Computed values

SiO2/Al0.25Ga0.75N structure with polar interfaces, O atom (bonded to 1 Si at 1.59 Å and 1 Ga at 1.78 Å with an angle of 125°; 1.0 Å into the amorphous SiO2 from the interface at the metal face (0001) of Al0.25Ga0.75N) in a stack / HSE06 ΔSCF (remark: atoms' shifts narrowly missed their lab check; one small model of the interface) / O 1s core-electron binding energy shift (ΔCEBE), with the a-SiO2 interior average set to zero -1.55 eV
a-Si3N4 with 4.3 NH2/nm² and 4.3 NH/nm², reaction [C2F3O2]* + HfCl4 → Cl* + [C2F3O2]HfCl3 at a full inhibitor layer of CF3COOH (bound by CF3COOH + NH2* → C2O2F3* + NH3; 3.4 per nm²), less one molecule per cell,, 1.16 nm² of surface per supercell / HSE06-D3(BJ)//r2SCAN+rVV10 (remark: not checked against measurements; its edge-sharing tetrahedra may be unusually reactive; one patch of a glass that a learned potential made; the slab has a lower form) / transition-state energy relative to the separated reactants 0.92 eV / activation barrier from the adsorbed state 1.98 eV / energy of the adsorbed products relative to the separated reactants 0.07 eV / net reaction energy with reactants and products at infinite separation 0.33 eV
Mo2N [I4_1/amd, #141], free-standing [100] nanowire (d = 0.46 nm), longitudinal transport at 300 K, one 6-atom Mo4N2 unit per period / DFT (r2SCAN) (remark: not checked against measurements; magnetic here, unlike the bulk, perhaps spuriously; another spin state competes) / ballistic conductance Gb with EF shifted by -0.2 eV 2.21 G₀ / ballistic conductance Gb with EF shifted by -0.1 eV 2.48 G₀ / ballistic conductance Gb with EF shifted by +0.1 eV 1.61 G₀ / ballistic conductance Gb with EF shifted by +0.2 eV 1.87 G₀
3C-SiC, As interstitial defect (As_i), defect charge of +5 / DFT (r2SCAN) / smallest eigenvalue of the on-site force-constant matrix of As 28.0 eV/Å² / middle eigenvalue of the on-site force-constant matrix of As 28.0 eV/Å² / on-site force constant of As along the stiffest direction 29.6 eV/Å²
three-step thermal Mo ALD (Mo(acac)3 → NH3 → H2) on Mo(110), doses: 10 Pa for 2 s then 100 Pa for 10 s then 100 Pa for 10 s, with 5 s purges, acac: acetylacetonate / a mean-field microkinetic model on optB88-vdW//rev-vdW-DF2 (worse than guessing on published processes) (remark: this model missed its lab check; the precursor already loosens a ligand as it lands; the model has no sink for the precursor's carbon, so any that stays limits growth; no growth of Mo, with solid MoC favoured; that may be false, as this functional puts deposition too far uphill) / net areal density of Mo atoms added per cycle at 200 °C 0.00 atoms/nm²
isolated neutral Be–Tc atom pair, lowest electronic state found, head-on collision, vs. center-of-mass energy / scalar-relativistic PBE0 (remark: not checked against measurements) / minimum internuclear distance at a collision energy of 1 eV 1.546 Å / minimum internuclear distance at a collision energy of 3 eV 1.428 Å / minimum internuclear distance at a collision energy of 10 eV 1.217 Å / minimum internuclear distance at a collision energy of 30 eV 0.997 Å / minimum internuclear distance at a collision energy of 100 eV 0.757 Å / minimum internuclear distance at a collision energy of 300 eV 0.543 Å
alpha-quartz SiO2, Au interstitial defect (Au_i), charge 0, spin 1/2, about C1 symmetry, nucleus: O with 2 Si at 1.62 to 1.70 Å, 2.58 Å from the atom with the most spin / r2SCAN on HSE06 geometries (remark: this charge is never the stable one; in a test radical the isotropic part was over 25% off the all-electron value) / Fermi contact hyperfine coupling a_iso of ¹⁷O -71.6 MHz / electron–nuclear dipolar coupling constant T for ¹⁷O (A∥ = A_iso + 2T) -25.2 MHz
SiFI on the silicon-terminated IrSi(011) surface, Miller index referred to axes b < a < c / rev-vdW-DF2 / nearest surface Ir distance from adsorbate Si 2.31 Å / nearest surface Si distance from adsorbate I 2.79 Å / d_F–Si of the adsorbed species 1.61 Å / d_Si–I of the adsorbed species 2.64 Å
D011 Al3Ni / DFT (r2SCAN) (remark: not checked against measurements) / Al s contribution to the projected density of states at the Fermi level 15 % / PDOS_Al-p(EF)/ΣPDOS(EF) 56 % / Al d-orbital share of the PDOS at EF 2 % / Ni s contribution to the projected density of states at the Fermi level 2 % / PDOS_Ni-p(EF)/ΣPDOS(EF) 3 % / Ni d-orbital share of the PDOS at EF 22 %
native copper oxide modeled as Cu2O(100) with 5.6 bridging OH nm⁻², reaction [C2H3O2]* + Ru(tmm)(CO)3 → [C2H3O2]Ru(tmm)(CO)2* + CO (Ru(tmm)(CO)3 = tricarbonyl(trimethylenemethane)ruthenium) at a full inhibitor layer of acetic acid (bound by AcOH + OH* → C2H3O2* + H2O; 5.6 per nm²), less one molecule per cell,, 1.43 nm² slab cell, gas phase at 10 Pa / transition-state theory on r2SCAN+rVV10 (remark: not checked against measurements; an unconfirmed saddle; with estimated vibrations) / Arrhenius activation energy Ea with the adsorbed state as initial state, T = 250 °C 2.02 eV / log10(A / s⁻¹) for the reaction from the adsorbed state at 250 °C 12.4 / log10 k_fwd (k_fwd in s⁻¹, adsorbed reactant) at 250 °C -7.1 / log10(k_rev/s⁻¹) at 250 °C 7.7 / log10 of the probability of reaction per gas-surface collision at 250 °C -18.9
gas-phase reaction Bi(OEt)3 → BiH(OEt)2 + MeCHO / PBE0-D3(BJ) / size of the imaginary frequency along the reaction coordinate at the transition state 505 cm⁻¹ / d(C-H) of the breaking bond in the transition state 1.458 Å / d(Bi-O) of the breaking bond in the transition state 2.507 Å / interatomic distance between bismuth and hydrogen in the transition state, for the bond that forms 1.964 Å
restructured pre-fluorinated monoclinic ZrO2(-111) carrying F, following adsorption of 4.5 HF molecules per nm², periodic surface cell, 1.33 nm² in area / r2SCAN+rVV10 (remark: a rebuilt layer, which a real surface needn't reach; from a provisional projection) / baseline mean ICOHP per surviving O–Zr back bond, prior to modification, surface O that goes on to bond 1 added H -4.64 eV / back-bond strength as mean ICOHP after modification, intact O–Zr bonds of surface O bonded to 1 added H -4.26 eV
heavily phosphorus-doped Si3Ge (P-4m2, doping concentration 2.5 × 10²⁰ cm⁻³, 0.694% of the Si sublattice), ordered alloy, periodic array of neutral dopants, site beside 4 Si, at the undoped r2SCAN lattice, site symmetry -42m, no spin-orbit coupling / LAK on r2SCAN geometries (remark: the same calculation in HSE06 missed its lab check; another form is close in energy, and other methods may prefer it; the sampled k-points may miss some valleys) / m*_opt (undoped host + jellium, same electron concentration) 0.450 mₑ / unscreened plasma energy ħω_p of the undoped host at the same electron density in jellium 0.877 eV
Si3≡Si• dangling bond near the HfO2/Si(001) interface, 0.7 Å into the Si from interface 2, the lower (001) face of Si against HfO2, total charge 0, reaction: Si• + H2O → Si-OH + H / LC-ωPBE (remark: one path at one site in one model; the molecule starts bonded to another atom; the released atom ends up bonded, not free; an end point may not be fully relaxed; the path dips below its end; not checked against measurements) / energy difference between final and initial states, E_f − Ei -0.32 eV
the gas-phase dissociative electron attachment e⁻ + InMe3(thf) → InMe2(thf)⁻ (as loosely held pieces) + CH3, thf: tetrahydrofuran / PBE0-D3(BJ)//ωB97X-D3(BJ) (remark: not checked against measurements) / thermodynamic energy threshold E_thr at 0 K 1.72 eV
bare W(110) surface, C atom (in C3H7Si; bonded to 2 H, C and Si) of reacted Si(nPr)Cl3 (split into C3H7Si (on W) and 3 × Cl (on W)), surface concentration Γ = 0.88 nm⁻² / RPBE ΔSCF on r2SCAN+rVV10 geometries (remark: not checked against measurements; other products may be lower) / core-level C 1s binding-energy shift (relative to C bonded to 2 H, C and Si in gaseous Si(nPr)Cl3, after adding the adsorbate-free surface's work function) -1.82 eV